DFT results

1. reaction Cu(P(CH3)3)(acac)* → Cu(CH3C(O)CHC(CH2)O)(P(CH3)3)* + H* on Al-terminated θ-CuAl2(001), acac: acetylacetonate: rev-vdW-DF2 (remark: this method missed its lab check; a reactant or product has no intact minimum) ETS relative to the gas-phase reactant -1.97 eV
2. *CH3CH2CH2CH3 → *CH3CH2CH2CH2 + *H on CoSi2(111) (Si-terminated): RPBE//rev-vdW-DF2 ETS relative to the gas-phase reactant 1.71 eV
3. reaction Ru(acac)3* → Ru(CH3C(O)CHC(CH2)O)(acac)2* + H* on Ru(0001) precovered with 0.6 acac per nm², 1.59 nm² cell, acac: acetylacetonate: RPBE//rev-vdW-DF2 (remark: any barrier to entering the layer is left out) ETS relative to the gas-phase reactant 1.54 eV
4. the reaction Al(hfac)(CH3)2* → Al(CH3)2* + hfac* on Rh(111), hfac: hexafluoroacetylacetonate: optB88-vdW//rev-vdW-DF2 (remark: the same calculation in rev-vdW-DF2 missed its lab check; DFT didn't follow the whole path) ETS relative to the gas-phase reactant -1.52 eV
5. decomposition of surface-bound CH3Cl to CH3* and Cl* on Ru/Si-terminated CsCl-type RuSi (110): RPBE//rev-vdW-DF2 ETS relative to the gas-phase reactant 1.40 eV
6. SiF(CH3)3(ads) → SiF(CH3)2(ads) + CH3(ads) on Ir(111): RPBE//rev-vdW-DF2 ETS relative to the gas-phase reactant 1.77 eV
7. reaction MoH2Cp2* → MoH2(cyclo[CCHCHCHCH])(Cp)* + H* on Mo(110) precovered with 6.8 O per nm², 1.75 nm² surface supercell: optB88-vdW//rev-vdW-DF2 (remark: the same calculation in rev-vdW-DF2 missed its lab check on clean surfaces' barriers) ETS relative to the gas-phase reactant -2.39 eV, ΔEa,app (covered − clean), with gas-phase reference states 1.01 eV
8. decomposition of SiH3CH3* to SiH2CH3* + H* over silicon-terminated tetragonal MoSi2(112) with preadsorbed fluorine (14.5 atoms/nm²), 1.24 nm² surface supercell: optB88-vdW//rev-vdW-DF2 (remark: the same calculation in rev-vdW-DF2 missed its lab check on clean surfaces' barriers; the layer has a lower arrangement that the search missed; the surface itself rearranges; the layer rearranges into a higher form than its reference, and a lower one may exist; may include a further rebuilding of the surface) ETS relative to the gas-phase reactant 0.48 eV
9. reaction cyclo[CH2CH2CH2CH2CH2]* → cyclo[CH2CH2CH2CH2CH]* + H* on Si-terminated C49-TiSi2(021) (axes a < c < b): RPBE//rev-vdW-DF2 ETS relative to the gas-phase reactant 1.85 eV
10. Al(acac)(CH3)2* → Al(CH3)2* + acac* on the Al/Ir-terminated IrAl(110) surface, acac: acetylacetonate: rev-vdW-DF2 (remark: this method missed its lab check; the saddle has no imaginary mode on a rigid slab; the barrier may be far too high, as the path may not begin at the reactant's lowest pose; DFT didn't follow the whole path) ETS relative to the gas-phase reactant -0.65 eV
11. the reaction Si2H6* → SiH3SiH2* + H* on Si-terminated TaSi2(10-12): r²SCAN+rVV10//rev-vdW-DF2 (remark: the same calculation in rev-vdW-DF2 missed its lab check; it probably has a faster way to split; the saddle is mainly another motion than the bond's breaking; further bonds break past the saddle) ETS relative to the gas-phase reactant -1.38 eV